First-principles data

r2SCAN+rVV10 gives the etch step (*Ge)3GeBr + H(g) → (*Ge)2GeHBr + *Ge• (H• breaking the Ge-Ge back bond) on Br-covered Ge(111) with one adatom bound to each topmost Ge (cell area 1.25 nm²) a d(Ge–H) of the new bond in the product of 1.54 Å.